Simulation summary

| compound | symmetry | case | theory | remark | result |
|---|---|---|---|---|---|
| Nb5Ga | Cmmm | - | r2SCAN meta-GGA | - | lattice parameter a 4.470 angstrom; b lattice parameter 13.63 angstrom; cell length c 3.443 angstrom; D_calc 8.459 g/cm³; nearest-neighbor distance averaged over all atoms 2.801 angstrom |
| L12 Pt3Ni | - | - | HISS | - | largest local magnetic moment (spin contribution) 1.349 Bohr magnetons |
| AgHg2AlTe4 | I-42m | 1.5 GPa | DFT-LDA | without LO-TO splitting | top zone-centre optical mode 311 cm^-1 |
| Cu2AlBSe4 | I-4 | - | r2SCAN meta-GGA | - | bulk modulus K 83 GPa |
| Ge4RuP4 | P1 | +3% biaxial strain in the (001) plane | PET-MAD-S 1.6 (machine-learned potential) | - | lowest q = 0 optical phonon frequency ν_opt (minus sign if imaginary) 127.3 cm^-1 |
| BeCdGe2As4 | I-4 | -2% uniaxial strain along [001] | DFT (PBEsol) | - | lowest q = 0 optical phonon frequency ν_opt (minus sign if imaginary) 62.24 cm^-1 |
| LaIr2In2 | I4/mmm | - | HSE06 hybrid DFT | doubtful: it includes the strain energy of another functional's geometry | formation energy -0.40 eV atom⁻¹ |
| HfCr5Ga2 | P-4m2 | - | DFT (PBEsol) | - | DOS within ~0.2 eV of E_F 0.841 states/eV per atom |
| Ca4Mn4Sn3Ge | I4mm | same cell size and shape as Sr4Mn4Sn3Ge | DFT-LDA | - | net spin moment 1.17 μB per atom |
| GaAl2N3 | I-4m2 | +2.4% axial strain in the [100] direction | DFT (PBEsol) | - | E(ε) − E(0) 5.411 meV atom⁻¹; tension-positive uniaxial stress 6.687 GPa |
| NbNiPt | C2/c | biaxially strained by +4.5% in the (001) plane | DFT (PBEsol) | - | lowest q = 0 optical phonon frequency ν_opt (minus sign if imaginary) 78.20 cm^-1 |
| Sr3AsBi | Pmmn | - | evGW@r2SCAN | - | calculated VBM–CBM gap 1.12 eV |